Calculated properties

Q: What does PBE give for rhombohedral InCuSSe [R3m] (ε_[11-20] = +1%, uniaxial) (remark: doubtful)?
A: The longest distance from Se to its first shell of neighbours is 2.669 Å.

Q: What does PBE+D3(BJ) give for monoclinic PtSnSe4 [C2/m] (biaxially strained by +2.4% in the (100) plane)?
A: The longest distance from Se to its first shell of neighbours is 2.748 Å and the strain normal to the (100) plane is -4.702 %.